{"compound": "gaseous Rh(CO)(PMe3)", "system": "name: carbonyl(trimethylphosphine)rhodium", "method": "binary-encounter-Bethe (BEB) theory on Hartree-Fock orbitals with an ωB97M-V threshold", "remark": "not checked against measurements; Hartree-Fock's electronic state may differ from DFT's", "σ_ion (total, electron impact, 8 eV) [Å²]": 0.206, "σ_ion (total, electron impact, 10 eV) [Å²]": 0.772, "σ_ion (total, electron impact, 12 eV) [Å²]": 1.80, "σ_ion (total, electron impact, 15 eV) [Å²]": 3.68, "σ_ion (total, electron impact, 20 eV) [Å²]": 7.80, "σ_ion (total, electron impact, 30 eV) [Å²]": 14.2}